First-principles data

1. hexagonal titanium boride TiB2 (P6/mmm), Fe diffusion by exchange with a vacancy, substituting for Ti, as a complex with a vacant Ti site: r2SCAN meta-GGA Q_Bader(Fe), lowest-energy state 0.90 e, μ(Fe) in the lowest-energy state 2.92 μ_B, relaxation volume Ω_rel of the lowest-energy state -2.9 Å3, shortest Fe-B distance in the lowest-energy state 2.36 Å, shortest Fe-Ti distance in the lowest-energy state 3.01 Å
2. hexagonal aluminum nitride AlN (P63mc), (10-10) cleavage through a layer of substitutional Fe on Al sites, wurtzite, 1.62 Fe atoms/nm² (1 per 4 primitive surface cells), charge-neutral supercell, cleaved across an interlayer spacing of 1.79 Å, both faces terminated by Al and N, Fe at the relaxed surface after cleavage: r2SCAN meta-GGA Fe Bader charge 1.40 e, closest Fe-N contact 1.814 Å, signed perpendicular distance Δz of Fe above the outermost atom of the host 0.03 Å, magnetic moment on the Fe atom 3.76 μ_B
3. AuAl2 (Fm-3m), Fe migration by the vacancy mechanism, on Al's site, paired with a vacancy of Al: r2SCAN meta-GGA Q_Bader(Fe), lowest-energy state -0.05 e, μ(Fe) in the lowest-energy state 2.56 μ_B, relaxation volume Ω_rel of the lowest-energy state -5.8 Å3, shortest Fe-Al distance in the lowest-energy state 2.64 Å, shortest Fe-Au distance in the lowest-energy state 2.99 Å